First-principles data

GaAs doped to 10^17.65 cm⁻³ with zinc and grown at 800 °C with the anion chemical potential a fraction 1 of the way from the anion-poor to the anion-rich limit was studied in HSE (33% exact exchange) defect energies in mass action (remark: in holes, at the solubility limit), where its common logarithm of the doping limit per cubic centimetre equals 19.31.